Simulation summary

Task: estimate the r2SCAN result for AuLaS2(010) surface [C2/m, monoclinic] (film thickness 4.6 Å).
Answer: specific surface energy 0.46 J/m^2

Task: estimate the r2SCAN result for AlBa2 [C2/m, monoclinic].
Answer: lattice parameter a 18.46 angstrom, lattice parameter b 4.622 angstrom, unit-cell parameter c 7.103 angstrom, calculated density 3.374 g/cm^3, average nearest-neighbor distance 3.255 angstrom and lattice angle β of the conventional cell 101.5 deg

Task: estimate the PBEsol result for NdTe2 [P4/nmm].
Answer: lattice parameter a 4.419 angstrom, unit-cell parameter c 9.013 angstrom, calculated density 7.539 g/cm^3, average nearest-neighbor distance 3.190 angstrom and Nd–neighbour distance averaged over the 9 closest atoms 3.273 angstrom
As measured, it has a = 4.377, c = 9.06 Å (Cu2Sb type).

Q: What does r2SCAN give for Sr substituting for Cd in CdIn2O4 [I41/amd] (1 in 4)?
A: The substitutional energy is -3.42 eV.

Q: What does r2SCAN+rVV10 give for Ti substituting for Ag (Ti_Ag) in AgBC4N4 [P-43m, cubic] (sublattice concentration 1/4)?
A: The total spin moment per cell is 3 μ_B and the maximum local spin moment is 1.226 μ_B.

Task: estimate the HSE12s result for Ni8P [I4/mmm] (remark: doubtful: the run may have ended in a false, metastable or unconverged electronic or spin state).
Answer: net magnetization 0.69 μB per atom

Q: What does PBEsol give for Al substituting for In (Al_In) (next to 8 Ag and 4 In) in In3Ag5 [Cmmm, orthorhombic] (sublattice concentration 1/12)?
A: The DOS within ~0.4 eV of EF is 0.303 states/eV per atom.

Task: estimate the r2SCAN result for Ge substituting for Ga (site 3 of 7) in Ga7P3As2Sb2 [Cm] (14.3% Ge).
Answer: lattice parameter a 17.20 angstrom, lattice parameter b 4.205 angstrom, unit-cell parameter c 9.768 angstrom, doped-site bond distance d_avg, averaged over the 4 nearest neighbours 2.466 angstrom and atomic volume change ΔΩ/Ω0 1.229 %

Q: What does r2SCAN+rVV10 give for a 2D sheet of ordered Hf0.75Ti0.25Se2 [R-3m, rhombohedral] (2-layer)?
A: The electron affinity is 5.33 eV.

Q: What does BEEF-vdW give for a film, in (0001) orientation, of Ni3Ta (roughly 13 Å in thickness, outermost Ni sites occupied by Fe)?
A: The net magnetization is 0.38 μB per atom.

Q: What does PBEsol+DMFT give for NiBa3Ge2O8 [P-3m1, trigonal]?
A: The largest persistent d-electron local moment in the paramagnet is 1.877 μ_B and the instantaneous d-shell moment (maximum over sites) is 1.911 μ_B.

Task: estimate the r2SCAN+SOC result for K3Sb2 [C2/c, monoclinic].
Answer: DOS within ~0.4 eV of EF 0.648 states/eV per atom

Task: estimate the r2SCAN result for a neutral Ru vacancy (V_Ru) in RuTiO3 [R-3, rhombohedral] (40 atoms per supercell, pure elements as reference).
Answer: formation enthalpy -1.29 eV

Task: estimate the vdW-DF2 result for Pt5Pd3Cr2 [Pm, monoclinic] (remark: not the ground state).
Answer: net magnetization 0.60 μB per atom

Q: What does r2SCAN give for AuY2(010) surface [Pnma, orthorhombic] (film thickness 14.7 Å)?
A: The average nearest-neighbor distance is 2.891 angstrom, the film thickness t from the outermost nuclear positions is 12.55 angstrom and the minimum distance between any two atoms is 2.847 angstrom.

Q: What does r2SCAN give for Sn2Au [C2/c, monoclinic]?
A: The DOS within ~0.2 eV of EF is 0.397 states/eV per atom.

Q: What does PBEsol give for a neutral native Sb interstitial (Sb_i) in Al2In4As5Sb [P3m1, trigonal] (supercell of 36 atoms)?
A: The calculated energy gap between occupied and unoccupied states is 0.000 eV.

Q: What does r2SCAN give for a film, in (0001) orientation, of PdCo (approximately 8 Å thick, {111} in cubic notation, with silver replacing the outermost palladium)?
A: The net magnetization is 0.90 μB per atom.

Q: What does evGW0@r2SCAN give for a neutral Hf interstitial in SrHfO3 [R-3] (30-atom cell)?
A: The calculated largest energy gap near the Fermi level is 3.134 eV and the calculated energy gap between occupied and unoccupied states is 0.663 eV.
In experiments on undoped SrHfO3 (cubic perovskite, Pm-3m), the band gap is 6.1 eV.

Q: What does r2SCAN give for Cr2MnAg2S6(010) surface [C2/m, monoclinic] (film thickness 10.2 Å)?
A: The electron affinity is 4.88 eV.

Q: What does PBEsol give for Fe substituting for In (Fe_In) in InLa3O6 [Cmc21, orthorhombic] (sublattice concentration 1/4)?
A: The substitutional energy is 0.40 eV.

Task: estimate the PBEsol result for a film, in (10-10) orientation, of Au3Rh2Y3 (≈12-Å-thick layer with the outermost Rh substituted by Ru, indices in the ordered crystal's lattice basis).
Answer: average nearest-neighbor distance 2.753 angstrom, distance between the outermost atomic planes 10.81 angstrom and nearest-neighbor distance between a substituted site and the rest of the film 2.694 angstrom

Task: estimate the HSE06 result for AgV4S8(001) surface [I-4m2, tetragonal] (film thickness 9.6 Å).
Answer: calculated bandgap 0.00 eV

Q: What does PBEsol give for a film, in (001) orientation, of La4GeSb (≈9-Å-thick layer with the outermost Sb substituted by As, indices in the ordered crystal's lattice basis)?
A: The work function φ is 3.28 eV.